Calculated properties

## ordered Hf0.5Zr0.5O2 (space group P-4m2, tetragonal), -1.6% uniaxial strain along [110]
MACE-MPA-0 (machine-learned potential) results
strain energy per atom: 3.903 meV/atom
uniaxial stress σ (positive in tension): -6.772 GPa

## ordered W0.5Mo0.5 (space group Ama2, orthorhombic), -1.2% uniaxial strain along [010]
DFT (PBE) results
strain energy per atom: 2.026 meV/atom
uniaxial stress σ (positive in tension): -3.226 GPa

## potassium tantalum niobium oxide (K2TaNbO6) (space group P4/mmm, tetragonal), +1.8% shear strain between [001] and [100]
r2SCAN+D3(BJ)-ATM results
strain energy per atom: 1.345 meV/atom
shear stress component: 1.888 GPa

## h-ScN (space group P6_3/mmc, hexagonal), -3% uniaxial strain along [0001]
DFT (PBEsol) results
strain energy per atom: 14.52 meV/atom
uniaxial stress σ (positive in tension): -12.22 GPa